Simulation summary

crystal	space group	functional	result
TlCuF₃	Pm3̄m, cubic	sX-LDA	largest local magnetic moment (spin contribution) 0.748 μ_B
SrLa₃Mg₄	P4/mmm, tetragonal	HSE06	cell volume per atom 32.8 Å³/atom
Co₃CuInBi	P3m1, trigonal	PET-OMat-S (machine-learned potential)	stiffness matrix element C44 19.99 GPa; VRH Poisson's ratio 0.398; polycrystalline longitudinal sound velocity 3.844 km/s; polycrystalline transverse sound velocity 1.581 km/s; θD^el 217.7 K
CoPt2Cu3	Pmmm	HSE06	density of states within about 0.2 eV of the Fermi energy 0.270 states/eV per atom; spin polarisation near the Fermi level -13.15 %; largest local magnetic moment (spin contribution) 2.394 μ_B